C8H16N2O8S2 [P-1], -1% uniaxial strain along [001]
functional: HISS
calculated Eg^dir: 5.464 eV